Relaxed structures from a DFT study of interstitial Cu at the threading screw (c-type) dislocation in GaN (P63mc)

They can include metastable forms and reference structures, such as a clean host or a free molecule. Learned potentials proposed many of the starting structures, and made any amorphous part.

The defect in the dipole's cell (CuGa336N336, charge -2), relaxed in r2SCAN:
673
Lattice="17.5781 -19.2567 2.5678 20.6375 19.2567 -2.5087 0 0 10.3674" pbc="T T T"
N 15.425 13.255 -1.383
N 16.981 10.519 -1.334
N 23.313 10.569 -1.305
N 24.903 13.328 -1.291
N 20.144 10.551 -1.24
N 18.564 13.307 -1.18
N 21.733 13.324 -1.157
N 23.311 16.09 -0.987
Ga 13.748 8.696 -0.912
Ga 26.52 8.728 -0.893
N 20.148 16.077 -0.939
Ga 15.362 11.426 -0.789
Ga 15.338 5.949 -0.656
Ga 24.903 6.002 -0.69
Ga 16.944 8.694 -0.679
Ga 23.323 8.735 -0.671
Ga 24.928 11.476 -0.733
Ga 20.133 8.717 -0.597
Ga 18.541 11.456 -0.612
Ga 21.733 11.472 -0.595
Ga 16.951 14.204 -0.56
Ga 18.535 5.961 -0.51
Ga 21.724 5.978 -0.518
Ga 20.139 14.21 -0.453
Ga 23.331 14.22 -0.506
Ga 23.304 3.236 -0.361
N 4.257 3.244 -0.252
Ga 16.941 3.214 -0.329
Ga 20.127 3.225 -0.285
Ga 18.553 16.956 -0.232
Ga 21.728 16.964 -0.219
Ga 12.193 0.464 0.023
Ga 15.368 0.467 -0.009
Ga 18.54 0.469 -0.002
Ga 21.695 0.478 -0.002
N 32.8 3.192 0.019
N 7.497 3.234 0.054
N 9.266 0.387 0.231
Ga 2.644 2.29 0.233
Ga 23.363 -2.269 0.364
Ga 5.835 2.289 0.351
Ga 34.464 2.261 0.394
N 28.281 -3.191 0.513
Ga 13.818 -2.286 0.48
N 9.051 5.955 0.501
N 31.226 5.961 0.471
Ga 26.565 -2.257 0.593
N 29.547 3.208 0.647
Ga 31.215 2.198 0.676
N 10.617 8.705 0.698
N 29.659 8.734 0.731
Ga 24.968 -5.026 0.779
N 8.95 -3.15 0.774
N 10.736 3.22 0.802
Ga 32.864 5.002 0.845
N 7.433 -5.928 0.918
Ga 12.24 -5.027 0.906
Ga 10.633 -2.244 0.936
Ga 9.052 2.387 0.865
Ga 7.396 5.034 0.87
N 28.056 5.987 0.919
N 12.218 5.949 0.972
N 13.789 8.699 1.044
Ga 10.649 -7.776 1.139
Ga 26.563 -7.785 1.082
N 26.481 8.743 1.063
Ga 28.15 -5.015 1.197
N 31.512 -3.287 1.158
Ga 8.983 7.782 1.151
N 15.397 11.425 1.164
N 24.899 11.502 1.223
N 5.823 -3.168 1.316
N 26.362 3.34 1.307
Ga 29.699 5.019 1.303
N 15.364 5.924 1.3
N 24.85 6.02 1.263
N 16.962 8.684 1.275
N 23.293 8.748 1.282
N 18.553 11.467 1.342
Ga 9.065 -4.988 1.362
N 13.793 3.14 1.438
Ga 10.58 5.027 1.389
N 18.539 5.937 1.444
N 21.706 5.963 1.435
N 20.129 8.714 1.356
N 21.72 11.491 1.359
N 16.98 14.223 1.396
N 23.313 14.254 1.449
Ga 7.479 -7.774 1.495
Ga 29.738 -7.799 1.456
N 34.566 -3.18 1.542
N 27.365 0.721 1.458
Ga 12.16 7.789 1.539
Ga 28.115 7.813 1.539
N 20.142 14.239 1.501
Ga 29.911 -2.389 1.637
N 16.954 3.17 1.628
N 23.273 3.209 1.592
Ga 31.376 -5.107 1.704
N 7.173 -0.375 1.662
Cu 28.999 0.023 1.675
N 20.121 3.188 1.67
Ga 13.752 10.538 1.653
Ga 26.523 10.571 1.714
N 18.556 16.996 1.724
N 21.724 17.003 1.736
Ga 5.882 -5.033 1.785
N 4.191 -0.392 1.806
Ga 27.964 2.433 1.821
Ga 26.479 5.151 1.81
Ga 15.342 7.784 1.842
Ga 24.909 7.848 1.844
Ga 7.405 -2.256 1.888
N 1.082 -0.412 1.856
N 33.186 -0.36 1.865
N 36.2 -0.417 1.923
N 15.39 0.396 1.946
N 24.736 0.423 1.924
Ga 13.745 5.029 1.869
Ga 16.954 10.521 1.9
Ga 23.327 10.575 1.928
Ga 15.38 13.24 1.857
Ga 24.933 13.32 1.938
N 12.241 0.288 1.979
N 18.54 0.421 1.953
N 21.67 0.432 1.952
Ga 18.54 7.791 1.998
Ga 21.728 7.814 1.998
Ga 20.138 10.551 1.991
Ga 18.546 13.29 2.05
N 30.549 -0.648 2.139
Ga 12.222 2.22 2.054
Ga 16.939 5.044 2.096
Ga 23.315 5.075 2.069
Ga 21.736 13.308 2.074
Ga 4.264 -2.281 2.19
Ga 32.953 -2.258 2.168
Ga 24.886 2.326 2.23
N 2.639 2.355 2.189
Ga 20.131 5.055 2.156
Ga 23.331 16.058 2.241
N 15.41 -16.026 2.311
N 18.624 -16.018 2.253
N 16.996 -2.34 2.274
N 20.174 -2.332 2.253
N 23.354 -2.335 2.324
Ga 8.812 0.347 2.306
Ga 15.367 2.289 2.316
N 5.814 2.382 2.301
Ga 20.135 16.043 2.289
N 13.827 -2.365 2.431
Ga 18.541 2.302 2.391
Ga 21.716 2.312 2.379
N 34.501 2.365 2.356
N 17.007 -13.288 2.504
N 20.217 -13.283 2.511
N 18.598 -5.078 2.48
N 21.79 -5.076 2.527
N 18.607 -10.551 2.606
N 17.004 -7.819 2.628
N 20.204 -7.813 2.615
N 15.409 -5.086 2.581
N 26.567 -2.323 2.563
Ga 2.639 0.465 2.593
Ga 5.736 0.476 2.585
N 31.304 2.428 2.641
N 13.79 -13.299 2.655
N 23.427 -13.287 2.69
N 15.401 -10.558 2.684
N 21.813 -10.548 2.684
N 24.985 -5.064 2.733
Ga 16.974 -0.456 2.697
Ga 20.12 -0.45 2.695
Ga 23.236 -0.444 2.715
Ga 26.352 -0.39 2.688
Ga 34.67 0.466 2.709
Ga 37.738 0.461 2.676
Ga 17.028 -16.971 2.806
N 13.808 -7.821 2.793
N 23.404 -7.807 2.754
Ga 13.831 -0.462 2.754
Ga 31.761 0.585 2.798
N 8.964 2.271 2.82
N 7.425 5.064 2.824
N 32.866 5.106 2.8
N 25.012 -10.553 2.916
N 12.199 -10.544 2.908
N 12.228 -5.094 2.858
N 10.676 -2.424 2.896
N 26.59 -7.811 3.038
Ga 18.593 -3.208 2.973
Ga 21.766 -3.203 3.004
Ga 4.216 3.217 2.976
Ga 15.421 -14.228 3.127
Ga 18.613 -14.219 3.061
Ga 21.798 -14.218 3.147
N 10.61 -7.774 3.096
N 28.165 -5.09 3.149
Ga 15.431 -3.216 3.064
Ga 10.716 -0.537 3.109
N 9.03 7.772 3.108
Ga 17.016 -11.473 3.238
Ga 20.201 -11.466 3.24
Ga 17.017 -5.967 3.201
Ga 20.193 -5.959 3.179
Ga 24.952 -3.171 3.16
Ga 32.922 3.237 3.232
Ga 15.425 -8.726 3.341
Ga 18.608 -8.716 3.256
Ga 21.79 -8.709 3.323
Ga 23.373 -5.948 3.308
N 9.011 -4.994 3.322
Ga 7.383 3.183 3.268
N 29.645 5.029 3.262
Ga 13.825 -11.479 3.387
Ga 23.383 -11.468 3.403
N 29.78 -7.8 3.412
Ga 13.847 -5.98 3.382
Ga 12.297 -3.244 3.363
N 10.627 4.978 3.35
Ga 24.965 -8.716 3.539
N 7.435 -7.753 3.453
N 12.202 7.757 3.497
N 28.07 7.796 3.496
Ga 12.236 -8.713 3.569
Ga 26.53 -5.966 3.609
N 29.852 -2.65 3.556
N 13.788 10.533 3.61
Ga 10.648 -11.477 3.678
Ga 10.654 -5.938 3.725
N 31.431 -5.128 3.653
N 5.848 -4.98 3.743
Ga 28.109 -3.257 3.72
Ga 8.981 5.931 3.726
Ga 31.293 5.942 3.696
N 26.488 10.566 3.669
N 7.432 -2.172 3.848
N 27.984 2.289 3.77
Ga 29.676 3.183 3.846
N 13.793 4.989 3.827
N 26.455 5.07 3.765
N 15.374 7.767 3.798
N 24.889 7.818 3.798
N 15.384 13.299 3.809
Ga 9.065 -8.697 3.899
Ga 28.144 -8.712 3.874
Ga 10.571 8.704 3.926
N 16.968 10.535 3.853
N 20.139 10.556 3.944
N 23.311 10.57 3.881
N 24.899 13.329 3.894
Ga 29.735 -5.96 4.041
Ga 9.082 -3.168 3.98
Ga 29.895 -0.736 4.017
N 12.242 2.176 3.999
Ga 10.568 3.143 3.998
N 23.297 5.047 4.024
N 18.551 7.781 3.951
N 21.721 7.8 3.951
Ga 29.703 8.716 3.959
N 18.551 13.315 4.004
N 21.726 13.327 4.028
Ga 7.481 -5.932 4.146
N 32.97 -2.266 4.122
N 4.263 -2.232 4.146
N 16.961 5.014 4.051
N 20.132 5.03 4.11
Ga 28.116 5.962 4.149
N 24.867 2.291 4.189
Ga 12.152 5.936 4.199
N 20.126 16.085 4.245
N 23.301 16.093 4.197
N 15.377 2.247 4.27
N 18.547 2.265 4.345
N 21.715 2.276 4.335
Ga 13.747 8.703 4.271
Ga 26.523 8.726 4.291
Ga 31.387 -3.341 4.425
Ga 15.346 11.452 4.394
Ga 5.903 -3.177 4.542
N 2.667 0.505 4.545
N 5.861 0.538 4.517
Ga 26.504 3.255 4.531
Ga 15.339 5.952 4.527
Ga 24.913 5.996 4.499
Ga 16.939 8.703 4.505
Ga 23.324 8.734 4.515
Ga 24.927 11.476 4.452
N 20.134 -0.486 4.649
N 37.711 0.498 4.63
Ga 20.132 8.72 4.587
Ga 18.536 11.462 4.572
Ga 21.73 11.474 4.59
Ga 16.937 14.212 4.623
N 13.768 -0.513 4.709
N 16.961 -0.494 4.651
N 23.286 -0.484 4.667
N 26.407 -0.458 4.656
N 31.404 0.468 4.725
N 34.556 0.49 4.663
Ga 13.738 3.201 4.662
Ga 18.536 5.964 4.674
Ga 21.727 5.98 4.665
Ga 20.131 14.215 4.732
Ga 23.326 14.222 4.678
N 17.04 -16.909 4.764
Ga 34.522 -3.225 4.751
Ga 28.081 0.456 4.79
Ga 23.321 3.243 4.817
N 18.584 -3.232 4.927
Ga 7.514 -0.405 4.903
N 4.259 3.246 4.933
Ga 16.945 3.215 4.855
Ga 20.135 3.225 4.898
N 18.617 -14.167 5.015
N 15.383 -3.238 5.02
N 21.784 -3.228 4.961
Ga 4.275 -0.449 5.043
Ga 18.524 16.956 4.958
Ga 21.713 16.964 4.966
N 15.423 -14.163 5.082
N 21.808 -14.162 5.1
N 20.201 -5.967 5.133
N 24.993 -3.221 5.124
Ga 1.085 -0.461 5.092
Ga 32.957 -0.503 5.138
N 10.465 -0.409 5.088
Ga 24.87 0.52 5.129
N 17.011 -11.436 5.191
N 20.211 -11.434 5.193
N 18.607 -8.703 5.209
N 16.998 -5.971 5.155
Ga 36.131 -0.476 5.168
Ga 12.194 0.465 5.207
Ga 15.372 0.468 5.176
Ga 18.549 0.471 5.185
Ga 21.717 0.483 5.188
N 7.498 3.235 5.238
N 32.845 3.23 5.19
N 13.81 -11.434 5.341
N 15.403 -8.704 5.294
N 21.811 -8.704 5.276
N 13.791 -5.967 5.338
N 23.408 -5.965 5.264
N 12.162 -3.211 5.326
N 23.411 -11.446 5.357
N 9.265 0.387 5.416
Ga 2.647 2.291 5.418
Ga 15.456 -16.038 5.539
Ga 18.626 -16.041 5.482
N 12.198 -8.704 5.525
N 25.011 -8.716 5.496
Ga 16.995 -2.286 5.503
Ga 20.179 -2.281 5.481
Ga 5.836 2.289 5.536
N 10.609 -11.462 5.635
N 26.608 -5.959 5.57
Ga 23.364 -2.265 5.552
Ga 34.484 2.272 5.575
Ga 17.025 -13.293 5.735
Ga 20.203 -13.29 5.741
N 10.589 -5.939 5.684
Ga 18.602 -5.037 5.711
N 28.226 -3.177 5.687
Ga 13.818 -2.285 5.664
N 9.052 5.956 5.685
N 31.237 5.961 5.656
Ga 18.61 -10.541 5.837
N 28.194 -8.724 5.832
Ga 20.2 -7.787 5.846
Ga 15.419 -5.042 5.812
Ga 21.787 -5.03 5.758
Ga 26.545 -2.248 5.767
Ga 31.289 2.227 5.832
N 29.609 3.198 5.807
Ga 13.846 -13.29 5.883
Ga 23.382 -13.298 5.917
Ga 15.426 -10.544 5.914
Ga 21.794 -10.54 5.914
N 9.02 -8.701 5.855
Ga 17.015 -7.792 5.859
N 10.619 8.708 5.882
N 29.658 8.727 5.915
Ga 13.829 -7.795 6.024
Ga 23.386 -7.783 5.984
N 29.783 -5.95 6
Ga 24.969 -5.013 5.965
N 8.948 -3.15 5.959
Ga 9.053 2.387 6.05
N 10.738 3.22 5.987
Ga 32.88 5.015 6.038
Ga 12.238 -10.548 6.136
Ga 24.978 -10.549 6.146
N 7.431 -5.928 6.102
Ga 12.24 -5.026 6.09
Ga 10.632 -2.244 6.12
Ga 7.397 5.035 6.054
N 28.071 5.959 6.105
N 12.22 5.949 6.156
N 13.792 8.699 6.227
N 26.486 8.729 6.246
Ga 10.649 -7.774 6.323
Ga 26.562 -7.779 6.268
Ga 8.985 7.784 6.334
N 15.393 11.439 6.345
Ga 28.139 -4.991 6.381
N 31.375 -3.168 6.364
N 24.901 11.495 6.406
Ga 9.064 -4.987 6.546
N 5.818 -3.166 6.501
N 26.48 3.179 6.485
Ga 29.717 4.998 6.485
N 15.367 5.923 6.483
N 24.892 5.962 6.451
N 16.963 8.687 6.458
N 20.135 8.709 6.54
N 23.308 8.726 6.468
N 18.555 11.466 6.525
N 21.726 11.483 6.543
Ga 29.735 -7.783 6.635
N 13.797 3.14 6.622
Ga 10.582 5.028 6.573
N 18.545 5.935 6.628
N 21.722 5.95 6.62
N 16.984 14.23 6.577
N 23.315 14.252 6.632
Ga 7.479 -7.773 6.68
N 34.527 -3.17 6.712
Ga 29.727 -2.19 6.736
Ga 12.162 7.79 6.723
Ga 28.116 7.793 6.721
N 20.145 14.238 6.684
N 7.168 -0.375 6.847
N 28.252 0.349 6.815
N 16.963 3.168 6.812
N 23.321 3.183 6.777
Ga 13.756 10.538 6.838
Ga 31.323 -5.038 6.883
N 20.141 3.181 6.853
Ga 26.524 10.561 6.897
N 18.564 16.996 6.91
N 21.728 17.002 6.919
Ga 5.88 -5.033 6.969
N 1.044 -0.41 7.044
N 4.177 -0.392 6.992
Ga 28.121 2.283 6.958
Ga 26.524 5.052 6.976
Ga 15.344 7.784 7.026
Ga 24.927 7.812 7.024
Ga 15.377 13.257 7.034
Ga 7.402 -2.255 7.073
N 32.915 -0.386 7.092
N 36.098 -0.414 7.119
N 15.401 0.395 7.13
N 18.569 0.419 7.138
N 21.747 0.424 7.141
N 24.94 0.409 7.085
Ga 13.747 5.029 7.053
Ga 16.953 10.526 7.081
Ga 23.334 10.561 7.11
Ga 24.934 13.316 7.121
N 29.529 -0.28 7.218
N 12.245 0.288 7.162
Ga 12.226 2.22 7.238
Ga 18.542 7.79 7.181
Ga 21.735 7.805 7.181
Ga 20.14 10.548 7.175
Ga 18.547 13.29 7.234
Ga 16.944 5.042 7.28
Ga 20.139 5.051 7.34
Ga 23.332 5.056 7.254
Ga 21.738 13.303 7.257
N 18.63 -16.016 7.437
Ga 4.257 -2.28 7.375
N 20.193 -2.33 7.436
Ga 32.91 -2.299 7.366
Ga 24.934 2.304 7.439
N 2.629 2.353 7.373
Ga 23.334 16.056 7.425
N 15.427 -16.019 7.495
N 17.005 -2.34 7.457
N 23.398 -2.333 7.509
Ga 8.809 0.346 7.492
Ga 15.373 2.289 7.5
N 34.457 2.348 7.531
N 5.809 2.381 7.484
Ga 20.141 16.043 7.474
N 13.831 -2.365 7.615
Ga 18.553 2.3 7.575
Ga 21.741 2.307 7.564
N 17.013 -13.284 7.689
N 20.22 -13.28 7.695
N 18.604 -5.075 7.664
N 21.801 -5.068 7.712
N 26.636 -2.392 7.735
N 13.802 -13.287 7.84
N 18.61 -10.548 7.79
N 17.007 -7.815 7.812
N 20.208 -7.809 7.799
N 15.412 -5.085 7.765
Ga 26.532 -0.475 7.84
Ga 2.618 0.464 7.777
Ga 5.727 0.476 7.768
N 31.239 2.41 7.823
N 23.429 -13.285 7.874
N 15.405 -10.553 7.868
N 21.816 -10.545 7.868
N 23.408 -7.803 7.938
N 25 -5.058 7.92
Ga 13.837 -0.462 7.937
Ga 16.991 -0.455 7.879
Ga 20.162 -0.448 7.876
Ga 23.348 -0.438 7.891
Ga 34.51 0.447 7.882
Ga 31.365 0.524 7.875
Ga 37.678 0.456 7.858
Ga 17.037 -16.969 7.992
N 13.81 -7.82 7.977
N 12.229 -5.094 8.042
N 8.962 2.27 8.004
N 7.423 5.063 8.007
N 32.849 5.071 7.995
N 12.201 -10.542 8.092
N 25.016 -10.547 8.101
N 10.678 -2.424 8.079
Ga 18.616 -14.217 8.246
N 26.601 -7.796 8.224
Ga 15.436 -3.214 8.248
Ga 18.605 -3.204 8.156
Ga 21.792 -3.192 8.189
Ga 4.209 3.215 8.159
Ga 15.427 -14.223 8.314
Ga 21.8 -14.217 8.331
N 10.609 -7.776 8.28
N 28.208 -5.063 8.343
Ga 10.718 -0.536 8.29
N 9.029 7.77 8.292
Ga 17.018 -11.47 8.422
Ga 20.204 -11.464 8.424
Ga 18.611 -8.713 8.44
Ga 17.021 -5.964 8.385
Ga 20.201 -5.953 8.362
Ga 24.995 -3.168 8.368
Ga 32.87 3.185 8.424
Ga 15.428 -8.723 8.525
Ga 21.794 -8.706 8.506
Ga 23.384 -5.943 8.491
N 9.011 -4.995 8.506
Ga 12.299 -3.244 8.546
Ga 7.38 3.182 8.451
N 10.625 4.976 8.534
N 29.627 5.026 8.451
Ga 13.829 -11.473 8.572
Ga 23.386 -11.464 8.586
N 7.434 -7.758 8.637
N 29.787 -7.798 8.594
Ga 13.849 -5.979 8.566
Ga 24.973 -8.707 8.723
N 29.935 -2.431 8.713
N 12.202 7.754 8.68
N 28.066 7.799 8.678
Ga 12.237 -8.712 8.753
Ga 26.555 -5.945 8.792
N 31.419 -5.086 8.829
N 13.794 10.522 8.794
Ga 10.65 -11.477 8.862
Ga 10.654 -5.939 8.909
N 5.849 -4.982 8.927
Ga 28.214 -3.232 8.909
N 27.908 2.294 8.916
N 26.441 5.07 8.928
Ga 8.979 5.929 8.909
Ga 31.283 5.933 8.88
N 26.489 10.566 8.852
N 7.433 -2.173 9.031
N 13.792 4.987 9.01
N 15.376 7.763 8.982
N 24.888 7.818 8.977
Ga 9.063 -8.702 9.082
Ga 28.149 -8.709 9.057
Ga 29.608 3.196 9.06
N 18.554 7.775 9.133
N 21.722 7.797 9.134
Ga 10.57 8.7 9.109
Ga 29.702 8.714 9.141
Ga 29.753 -5.968 9.234
Ga 9.083 -3.169 9.163
N 12.239 2.176 9.183
Ga 10.565 3.142 9.18
N 16.96 5.013 9.234
N 23.293 5.04 9.207
Ga 7.481 -5.935 9.329
N 33.006 -2.26 9.31
N 4.265 -2.233 9.329
N 20.13 5.027 9.292
Ga 28.099 5.97 9.33
Ga 29.664 -0.635 9.354
N 24.848 2.266 9.392
Ga 12.151 5.934 9.383
N 15.373 2.246 9.453
N 18.541 2.264 9.528
N 21.702 2.272 9.516
Ga 31.406 -3.296 9.597
Ga 5.904 -3.179 9.725
N 2.666 0.505 9.727
N 5.86 0.538 9.699
Ga 26.456 3.288 9.73
N 26.257 -0.594 9.752
N 16.954 -0.496 9.832
N 20.117 -0.491 9.826
N 23.246 -0.495 9.833
N 31.309 0.4 9.83
N 34.534 0.497 9.819
N 37.704 0.498 9.807
Ga 13.736 3.201 9.845
N 17.019 -16.914 9.947
N 13.766 -0.514 9.892
Ga 34.535 -3.223 9.955
Ga 27.788 0.561 9.962
N 18.582 -3.234 10.11
N 21.782 -3.233 10.144
Ga 7.513 -0.405 10.085
N 18.61 -14.173 10.2
N 15.382 -3.24 10.203
Ga 4.274 -0.449 10.225
N 15.411 -14.179 10.268
N 21.805 -14.164 10.284
N 16.996 -5.974 10.339
N 20.2 -5.97 10.316
N 24.998 -3.239 10.327
Ga 1.08 -0.46 10.27
Ga 32.922 -0.479 10.29
Ga 36.115 -0.467 10.337
N 10.464 -0.41 10.27
Ga 24.829 0.478 10.341
N 17.007 -11.443 10.375
N 20.208 -11.438 10.377
N 18.605 -8.707 10.392
N 23.406 -5.972 10.447
N 13.804 -11.447 10.527
N 23.41 -11.448 10.54
N 15.401 -8.71 10.479
N 21.809 -8.707 10.46
N 13.79 -5.97 10.521
N 12.162 -3.212 10.509
Ga 15.424 -16.06 10.722
Ga 18.611 -16.048 10.666
N 12.197 -8.708 10.709
N 25.011 -8.718 10.679
Ga 16.993 -2.287 10.686
Ga 20.176 -2.283 10.663
N 10.606 -11.469 10.819
N 26.615 -5.964 10.75
Ga 17.015 -13.303 10.918
Ga 20.198 -13.294 10.924
N 10.59 -5.94 10.867
Ga 18.6 -5.039 10.894
Ga 21.786 -5.033 10.94
Ga 18.606 -10.546 11.02
N 9.02 -8.702 11.038
N 28.196 -8.729 11.015
Ga 17.013 -7.796 11.043
Ga 20.198 -7.79 11.029
Ga 15.419 -5.043 10.995
Ga 13.831 -13.309 11.066
Ga 23.379 -13.3 11.1
Ga 15.421 -10.552 11.098
Ga 21.792 -10.543 11.097
Ga 13.828 -7.797 11.208
Ga 23.384 -7.788 11.167
N 29.802 -5.969 11.191
Ga 12.235 -10.554 11.319
Ga 24.977 -10.552 11.328
